First-principles data

| crystal | system | theory | remark | gas-phase electronic energy term in the Gibbs free energy barrier ΔG‡ at 25 °C [kJ/mol] | contribution of implicit solvation to the free energy of activation at 25 °C [kJ/mol] | zero-point correction to the Gibbs free energy barrier at 25 °C [kJ/mol] | thermal enthalpy contribution to the Gibbs free energy of activation at 25 °C [kJ/mol] | entropy correction (-TΔS) to the Gibbs activation energy at 25 °C [kJ/mol] |
|---|---|---|---|---|---|---|---|---|
| aqueous MoO$_{2}$(OH)-OMoO$_{2}$OH + H$_{3}$PO$_{4}$ reaction (Mo–O cleavage, MoO$_{3}$ cluster model) | 3 further explicit waters, etchant at 1 mol/L, a path on which the metal first binds the new group | ωB97M-V/SMD//B3LYP-D4 | this method missed its lab check; the metal has fewer neighbors than in many solids, so may react far more easily than its film; the metal may hold too few waters; ωB97M-V's barriers on metals are below measured ones; forms with a further bridge, which can be much lower, were left out | -165.8 | 127.3 | 5.5 | -4.0 | 66.2 |
| Si–H oxidation in SiH(GeH$_{3}$)$_{2}$–H (SiGe model cluster) by HO$_{2}$⁻(aq) | 3 further explicit waters, etchant at 1 mol/L, multistep oxidation | ωB97M-V/SMD//B3LYP-D4 | this method missed its lab check | -50.0 | 84.8 | 1.3 | 1.1 | 51.0 |
| Si-O bond breaking by HF$_{2}$⁻ in the water-solvated Si(CH$_{3}$)$_{2}$(OH)-OH cluster model of a low-permittivity organosilicate | 3 further explicit waters, etchant at 1 mol/L, associative path | ωB97M-V/SMD//B3LYP-D4 | this method missed its lab check | -40.4 | 49.4 | 7.4 | 3.3 | 42.7 |
| wet chemical oxidation of the Si-Si bond of SiH$_{2}$(OH)-SiH$_{2}$F (Si cluster model) with aqueous H$_{2}$O$_{2}$ | 3 further explicit waters, etchant at 1 mol/L, multistep oxidation | ωB97M-V/SMD//B3LYP-D4 | this method missed its lab check | -16.5 | 28.5 | 1.5 | -3.2 | 57.7 |
| aqueous SiF$_{3}$-OSi(OH)$_{3}$ + HF reaction (Si–O cleavage, SiO$_{2}$ cluster model) | 3 further explicit waters, etchant at 1 mol/L, associative path | ωB97M-V/SMD//B3LYP-D4 | this method missed its lab check | 74.4 | -50.3 | -0.6 | -2.7 | 6.4 |
| aqueous cleavage of the Ge-O bond of Ge(OH)3-OH by H2O2 (keeping its O-O bond) | 3 further explicit waters, etchant at 1 mol/L, associative path | ωB97M-V/SMD//B3LYP-D4 | this method missed its lab check | -18.4 | 30.7 | -1.1 | -3.9 | 59.4 |
| oxidation of the Ge–Si bond in Ge(OSiH$_{3}$)$_{2}$(SiH$_{3}$)-SiH$_{3}$ (a cluster model of native-oxide-covered SiGe) by aqueous peracetic acid | 3 further explicit waters, etchant at 1 mol/L, multistep oxidation | ωB97M-V/SMD//B3LYP-D4 | this method missed its lab check; ωB97M-V's barriers for Ge and SiGe are far above those from measured etch rates | 4.2 | 8.1 | 8.1 | -4.6 | 66.2 |
| the aqueous cleavage of the Si-N bond of Si(NHSiH3)2(OH)-NHSiH3 (a cluster model of silicon nitride) by water (helped by H2SO4) | 3 further explicit waters, etchant at 1 mol/L, its parts already together, associative path | ωB97M-V/SMD//B3LYP-D4 | this method missed its lab check; ωB97M-V's Si-N barriers are far below those from measured etch rates | -54.1 | 19.5 | 7.4 | -1.5 | 60.6 |
| the aqueous cleavage of the Zn-O bond of Zn(OH)(H2O)2-OIn(OH)2(H2O) (a cluster model of an oxide of In, Ga, Zn or Sn, such as IGZO or ITO) by H2O2 (keeping its O-O bond) | 3 further explicit waters, etchant at 1 mol/L, a path on which the metal first binds the new group | ωB97M-V/SMD//B3LYP-D4 | this method missed its lab check; the metal has fewer neighbors than in many solids, so may react far more easily than its film; the metal may hold too few waters; ωB97M-V's barriers on metals are below measured ones; forms with a further bridge, which can be much lower, were left out | 25.0 | 9.1 | -4.3 | -0.9 | 3.0 |
| aqueous oxidation of the Si-Ge bond of SiH2(GeH3)-GeH3 (a cluster model of SiGe) by peracetic acid with HF | 3 further explicit waters, etchant at 1 mol/L, its parts already together, one-step oxidation | ωB97M-V/SMD//B3LYP-D4 | this method missed its lab check; ωB97M-V's barriers for Ge and SiGe are far above those from measured etch rates | 82.3 | -15.7 | -0.8 | 1.6 | 51.4 |
| the aqueous cleavage of the Si-As bond of SiH2(OH)-AsH2 (a cluster model of arsenic-doped silicon) by water | 3 further explicit waters, in pure water, direct path with no adduct | ωB97M-V/SMD//B3LYP-D4 | this method missed its lab check | 123.5 | -85.3 | 2.8 | 0.6 | 35.5 |
| aqueous cleavage of the Si-O bond of Si(CH2SiH3)(OH)2-OSiH3 (a cluster model of a low-k film or a silane's monolayer) by F⁻ | 3 further explicit waters, etchant at 1 mol/L, associative path | ωB97M-V/SMD//B3LYP-D4 | this method missed its lab check | -94.9 | 77.2 | 17.3 | -6.5 | 71.9 |
| Si(SiH$_{3}$)$_{2}$(OH)-SiH$_{3}$ + OH⁻ + N(CH$_{3}$)$_{4}$⁺ (aqueous Si–Si cleavage, Si cluster model) | 3 further explicit waters, etchant at 1 mol/L, its parts already together, associative path | ωB97M-V/SMD//B3LYP-D4 | this method missed its lab check | 61.0 | -16.1 | -0.8 | -5.5 | 11.9 |
| aqueous Si(CH$_{3}$)(OH)$_{2}$-NHSiH$_{3}$ + HF reaction (Si–N cleavage, SiCN cluster model) | 3 further explicit waters, etchant at 1 mol/L, associative path | ωB97M-V/SMD//B3LYP-D4 | this method missed its lab check; ωB97M-V's Si-N barriers are far below those from measured etch rates | 35.1 | -49.7 | 13.9 | 0.2 | 49.7 |
| Y–O bond cleavage in Y(OH)$_{2}$(H$_{2}$O)-OY(OH)$_{2}$(H$_{2}$O) (a cluster model of Y$_{2}$O$_{3}$) by F⁻ in aqueous solution | 3 further explicit waters, etchant at 1 mol/L, a path on which the metal first binds the new group | ωB97M-V/SMD//B3LYP-D4 | this method missed its lab check; the metal has fewer neighbors than in many solids, so may react far more easily than its film; the metal may hold too few waters; ωB97M-V's barriers on metals are below measured ones; forms with a further bridge, which can be much lower, were left out | 3.2 | 40.5 | 16.0 | -9.2 | 19.0 |
| gallium silicate wet-etch step in which aqueous HF$_{2}$⁻ cleaves the Ga–O bond of the model cluster [Ga(OH)$_{3}$-OSi(OH)$_{3}$]⁻ | 3 further explicit waters, etchant at 1 mol/L, a path on which the metal first binds the new group | ωB97M-V/SMD//B3LYP-D4 | this method missed its lab check; continuum solvation is poor at so high a charge; the metal has fewer neighbors than in many solids, so may react far more easily than its film; the metal may hold too few waters; ωB97M-V's barriers on metals are below measured ones; forms with a further bridge, which can be much lower, were left out | 63.0 | -11.6 | -7.3 | 1.1 | -2.4 |
| the aqueous cleavage of the Zn-O bond of Zn(OH)(H2O)2-OZn(OH)(H2O)2 (a cluster model of an oxide of In, Ga, Zn or Sn, such as IGZO or ITO) by oxalic acid | 3 further explicit waters, etchant at 1 mol/L, a path on which the metal first binds the new group | ωB97M-V/SMD//B3LYP-D4 | this method missed its lab check; the metal has fewer neighbors than in many solids, so may react far more easily than its film; the metal may hold too few waters; ωB97M-V's barriers on metals are below measured ones; forms with a further bridge, which can be much lower, were left out | 18.5 | 17.4 | -6.0 | -1.4 | 0.5 |
| aqueous-phase reaction of HF with Si(SiH$_{3}$)(OH)F-SiH$_{3}$ (Si cluster model) that breaks the Si-Si bond | 3 further explicit waters, etchant at 1 mol/L, associative path | ωB97M-V/SMD//B3LYP-D4 | this method missed its lab check | 95.7 | -76.8 | 4.7 | -0.5 | 51.6 |
| the aqueous cleavage of the Ge-Ge bond of GeF3-GeH3 (a cluster model of germanium) by water | 3 further explicit waters, in pure water, associative path | ωB97M-V/SMD//B3LYP-D4 | this method missed its lab check; ωB97M-V's barriers for Ge and SiGe are far above those from measured etch rates | 299.5 | -159.1 | 0.4 | -4.0 | 53.0 |
| acid-hydrolytic rupture of the Si–N linkage of Si(NH2)3-NHSi(OH)3 (a molecular model of silicon nitride) by H3O⁺ in aqueous media | associative attack at 1 molar etchant, with 3 more water molecules included explicitly | ωB97M-V/SMD//B3LYP-D4 | this method missed its lab check; probably overstates the barrier, as another protonated group would leave first; ωB97M-V's Si-N barriers are far below those from measured etch rates | 100.9 | -23.5 | -10.4 | -3.7 | 6.9 |
| aqueous cleavage of the B-O bond of B(OH)2-OSi(OH)3 (a cluster model of borosilicate glass) by water (helped by ethylenediamine) | 3 further explicit waters, etchant at 1 mol/L, associative path | ωB97M-V/SMD//B3LYP-D4 | this method missed its lab check | 53.8 | -8.5 | -1.2 | -1.0 | 1.7 |
| oxidation of the Si–C bond in SiF$_{3}$-CH$_{3}$ (a cluster model of a low-k organosilicate dielectric) by aqueous H$_{2}$SO$_{5}$ | 3 further explicit waters, etchant at 1 mol/L, its parts already together, multistep oxidation | ωB97M-V/SMD//B3LYP-D4 | this method missed its lab check; B3LYP-D4 and ωB97M-V disagree, so the saddle may be misplaced; probably too high, as this functional overestimates saddles with a long O-O bond | 207.9 | -105.9 | 2.5 | -1.5 | 55.6 |
| aqueous oxidation of the Si-B bond of SiH2(OH)-BH3⁻ (a cluster model of boron-doped silicon) by peracetic acid | 3 further explicit waters, etchant at 1 mol/L, one-step oxidation | ωB97M-V/SMD//B3LYP-D4 | this method missed its lab check | -7.7 | 55.4 | 7.2 | -2.0 | 54.0 |
| aqueous Ge(SiH$_{3}$)$_{2}$F-SiH$_{3}$ + HF reaction (Ge–Si cleavage, SiGe cluster model) | 3 further explicit waters, etchant at 1 mol/L, associative path | ωB97M-V/SMD//B3LYP-D4 | this method missed its lab check; ωB97M-V's barriers for Ge and SiGe are far above those from measured etch rates | 139.3 | -27.4 | -4.7 | 2.1 | 46.3 |
| wet chemical oxidation of the Si-Si bond of Si(SiH$_{3}$)$_{2}$(OH)-SiH$_{3}$ (Si cluster model) with aqueous Cl$_{2}$ | 3 further explicit waters, etchant at 1 mol/L, one-step oxidation | ωB97M-V/SMD//B3LYP-D4 | this method missed its lab check | -14.8 | 23.2 | 8.7 | -1.8 | 57.9 |
| the aqueous cleavage of the Si-Si bond of SiH(OH)-Si on an edge of a ten-atom cage cut from silicon and capped with H, as on a (100) face (a cluster model of silicon) by water | 3 further explicit waters, in pure water, direct path with no adduct | ωB97M-V/SMD//B3LYP-D4 | this method missed its lab check | 48.4 | -5.8 | -10.0 | -1.8 | 48.2 |
| the aqueous cleavage of the Si-O bond of Si(OH)2-O in the ring Si(OH)2O(SiH2O)2 (a cluster model of strained SiO2) by water | 3 further explicit waters, in pure water, associative path | ωB97M-V/SMD//B3LYP-D4 | this method missed its lab check | 10.5 | 10.7 | 12.9 | -4.1 | 52.4 |
| the aqueous cleavage of the Hf-O bond of Hf(OH)3-OHf(OH)3 (a cluster model of HfO2) by water | 3 further explicit waters, in pure water, hydrolysis | ωB97M-V/SMD//B3LYP-D4 | this method missed its lab check; the metal has fewer neighbors than in many solids, so may react far more easily than its film; the metal may hold too few waters; ωB97M-V's barriers on metals are below measured ones; forms with a further bridge, which can be much lower, were left out | 36.5 | 23.4 | 1.9 | -3.8 | 7.9 |
| acid hydrolysis of the Si–O bond in Si(OH)$_{3}$-OSn(OH)$_{3}$ (tin silicate cluster model) with H$_{3}$O⁺ in aqueous solution | 3 further explicit waters, etchant at 1 mol/L, associative path | ωB97M-V/SMD//B3LYP-D4 | this method missed its lab check; the metal has fewer neighbors than in many solids, so may react far more easily than its film; the metal may hold too few waters; forms with a further bridge, which can be much lower, were left out | 87.8 | -25.5 | -4.4 | -5.7 | 11.7 |
| Si–H bond cleavage in Si(OH)$_{3}$-H by OH⁻ in aqueous solution | 3 further explicit waters, etchant at 1 mol/L, associative path | ωB97M-V/SMD//B3LYP-D4 | this method missed its lab check | 68.7 | -6.3 | -11.9 | -0.4 | -0.2 |
| aqueous cleavage of the P-O bond of PO(OH)2-OPO(OH)2 (a cluster model of phosphosilicate glass) by F⁻ | 3 further explicit waters, etchant at 1 mol/L, associative path | ωB97M-V/SMD//B3LYP-D4 | this method missed its lab check | 110.5 | -30.9 | -1.3 | 1.8 | -3.0 |
| GeH(SiH$_{3}$)$_{2}$-GeH$_{3}$/HF$_{2}$⁻ etch reaction (SiGe cluster model, Ge-Ge bond breaking, aqueous) | 3 further explicit waters, etchant at 1 mol/L, direct path with no adduct | ωB97M-V/SMD//B3LYP-D4 | this method missed its lab check; ωB97M-V's barriers for Ge and SiGe are far above those from measured etch rates | 94.8 | 25.9 | -2.6 | 6.7 | 36.7 |